Relaxed structures from a DFT study of the reaction PH3(g) → PH2* + H* (dissociative adsorption; PH2 goes to the Ga atom and H to the N atom) at two top atoms that face each other across a trough (bare Ga and bare N) on clean GaN(10-10)

They can include metastable forms and reference structures, such as a clean host or a free molecule. Learned potentials proposed many of the starting structures, and made any amorphous part.

A slab (Ga48H19N48P), relaxed in r2SCAN+rVV10 with the first 48 atoms held:
116
Lattice="12.7076 0 0 0 10.3482 0 0 0 25" pbc="T T F"
H 0 4.658 6
H 3.177 4.658 6
H 6.354 4.658 6
H 9.531 4.658 6
H 0 9.832 6
H 3.177 9.832 6
H 6.354 9.832 6
H 9.531 9.832 6
H 0 2.281 6.529
H 3.177 2.281 6.529
H 6.354 2.281 6.529
H 9.531 2.281 6.529
H 0 7.455 6.529
H 3.177 7.455 6.529
H 6.354 7.455 6.529
H 9.531 7.455 6.529
Ga 0 0 7.483
Ga 3.177 0 7.483
Ga 6.354 0 7.483
Ga 9.531 0 7.483
N 0 1.949 7.483
N 3.177 1.949 7.483
N 6.354 1.949 7.483
N 9.531 1.949 7.483
Ga 0 5.174 7.483
Ga 3.177 5.174 7.483
Ga 6.354 5.174 7.483
Ga 9.531 5.174 7.483
N 0 7.123 7.483
N 3.177 7.123 7.483
N 6.354 7.123 7.483
N 9.531 7.123 7.483
Ga 1.589 2.587 8.4
Ga 4.765 2.587 8.4
Ga 7.942 2.587 8.4
Ga 11.119 2.587 8.4
N 1.589 4.536 8.4
N 4.765 4.536 8.4
N 7.942 4.536 8.4
N 11.119 4.536 8.4
Ga 1.589 7.761 8.4
Ga 4.765 7.761 8.4
Ga 7.942 7.761 8.4
Ga 11.119 7.761 8.4
N 1.589 9.71 8.4
N 4.765 9.71 8.4
N 7.942 9.71 8.4
N 11.119 9.71 8.4
N 1.589 1.923 10.217
N 4.759 1.927 10.222
N 7.942 1.923 10.219
N 11.125 1.927 10.222
Ga 1.589 5.13 10.246
Ga 4.763 5.13 10.247
Ga 7.942 5.132 10.246
Ga 11.122 5.129 10.247
N 1.588 7.097 10.219
N 4.766 7.096 10.22
N 7.942 7.099 10.222
N 11.118 7.096 10.22
Ga 1.588 10.311 10.241
Ga 4.765 10.313 10.244
Ga 7.942 10.307 10.248
Ga 11.119 10.313 10.244
Ga 0.014 2.589 11.125
Ga 3.163 2.589 11.125
Ga 6.351 2.585 11.102
Ga 9.533 2.585 11.102
Ga 0 7.754 11.104
Ga 3.176 7.754 11.104
Ga 6.353 7.761 11.105
Ga 9.532 7.761 11.105
N 0.001 4.526 11.164
N 3.176 4.526 11.164
N 6.354 4.522 11.164
N 9.531 4.522 11.164
N 0.002 9.691 11.16
N 3.175 9.691 11.16
N 6.351 9.697 11.168
N 9.533 9.697 11.168
N 0.005 1.91 12.988
N 3.172 1.91 12.987
N 6.357 1.904 12.994
N 9.528 1.904 12.994
N 0.004 7.078 12.998
N 3.173 7.078 12.998
N 6.351 7.081 12.998
N 9.533 7.081 12.997
Ga 0.023 5.115 13.092
Ga 3.154 5.116 13.092
Ga 6.35 5.132 13.087
Ga 9.535 5.132 13.086
Ga 3.183 10.318 13.06
Ga 6.352 10.308 13.092
Ga 9.532 10.307 13.092
Ga 12.701 10.318 13.061
Ga 4.761 2.726 13.613
Ga 7.942 2.731 13.628
Ga 11.124 2.726 13.613
Ga 1.588 7.905 13.63
Ga 4.761 7.9 13.63
Ga 7.942 7.899 13.632
Ga 11.124 7.9 13.63
Ga 1.588 2.659 13.833
N 1.588 4.501 13.914
N 4.761 4.515 13.891
N 7.942 4.521 13.893
N 11.124 4.515 13.89
N 1.588 9.706 13.904
N 4.757 9.693 13.905
N 7.942 9.689 13.899
N 11.127 9.692 13.905
P 1.602 1.401 15.979
H 2.702 0.567 16.234
H 0.513 0.56 16.258
H 1.613 2.201 17.146

A slab (Ga48H19N48P), relaxed in r2SCAN+rVV10 with the first 48 atoms held:
116
Lattice="12.7076 0 0 0 10.3482 0 0 0 25" pbc="T T F"
H 0 4.658 6
H 3.177 4.658 6
H 6.354 4.658 6
H 9.531 4.658 6
H 0 9.832 6
H 3.177 9.832 6
H 6.354 9.832 6
H 9.531 9.832 6
H 0 2.281 6.529
H 3.177 2.281 6.529
H 6.354 2.281 6.529
H 9.531 2.281 6.529
H 0 7.455 6.529
H 3.177 7.455 6.529
H 6.354 7.455 6.529
H 9.531 7.455 6.529
Ga 0 0 7.483
Ga 3.177 0 7.483
Ga 6.354 0 7.483
Ga 9.531 0 7.483
N 0 1.949 7.483
N 3.177 1.949 7.483
N 6.354 1.949 7.483
N 9.531 1.949 7.483
Ga 0 5.174 7.483
Ga 3.177 5.174 7.483
Ga 6.354 5.174 7.483
Ga 9.531 5.174 7.483
N 0 7.123 7.483
N 3.177 7.123 7.483
N 6.354 7.123 7.483
N 9.531 7.123 7.483
Ga 1.589 2.587 8.4
Ga 4.765 2.587 8.4
Ga 7.942 2.587 8.4
Ga 11.119 2.587 8.4
N 1.589 4.536 8.4
N 4.765 4.536 8.4
N 7.942 4.536 8.4
N 11.119 4.536 8.4
Ga 1.589 7.761 8.4
Ga 4.765 7.761 8.4
Ga 7.942 7.761 8.4
Ga 11.119 7.761 8.4
N 1.589 9.71 8.4
N 4.765 9.71 8.4
N 7.942 9.71 8.4
N 11.119 9.71 8.4
N 1.595 1.926 10.222
N 4.766 1.923 10.217
N 7.936 1.927 10.221
N 11.119 1.923 10.219
Ga 1.591 5.129 10.247
Ga 4.765 5.13 10.246
Ga 7.94 5.13 10.247
Ga 11.12 5.132 10.246
N 1.588 7.096 10.22
N 4.765 7.096 10.219
N 7.943 7.096 10.22
N 11.119 7.098 10.222
Ga 1.589 10.312 10.244
Ga 4.765 10.311 10.241
Ga 7.942 10.312 10.244
Ga 11.119 10.307 10.248
Ga 0.003 2.585 11.102
Ga 3.191 2.589 11.125
Ga 6.34 2.589 11.125
Ga 9.528 2.585 11.102
Ga 0.001 7.761 11.105
Ga 3.177 7.754 11.104
Ga 6.353 7.754 11.104
Ga 9.53 7.761 11.105
N 0 4.522 11.165
N 3.178 4.525 11.164
N 6.353 4.525 11.163
N 9.531 4.522 11.164
N 0.002 9.697 11.168
N 3.179 9.691 11.16
N 6.352 9.691 11.16
N 9.528 9.697 11.168
N 3.182 1.91 12.987
N 6.35 1.91 12.986
N 9.534 1.904 12.994
N 12.704 1.904 12.994
N 0.003 7.08 12.998
N 3.181 7.078 12.998
N 6.35 7.078 12.998
N 9.529 7.081 12.997
Ga 0.005 5.131 13.088
Ga 3.2 5.115 13.092
Ga 6.331 5.116 13.091
Ga 9.527 5.132 13.087
Ga 0.001 10.307 13.092
Ga 3.17 10.318 13.061
Ga 6.36 10.317 13.061
Ga 9.529 10.308 13.093
Ga 1.593 2.724 13.614
Ga 7.938 2.726 13.613
Ga 11.119 2.73 13.628
Ga 1.593 7.9 13.63
Ga 4.765 7.905 13.63
Ga 7.938 7.9 13.63
Ga 11.119 7.899 13.632
Ga 4.767 2.661 13.831
N 1.594 4.513 13.893
N 4.765 4.502 13.913
N 7.938 4.515 13.889
N 11.12 4.52 13.894
N 1.596 9.693 13.904
N 4.765 9.706 13.904
N 7.934 9.693 13.906
N 11.119 9.689 13.899
P 4.772 1.41 15.978
H 5.845 0.543 16.239
H 3.657 0.601 16.245
H 4.796 2.209 17.146
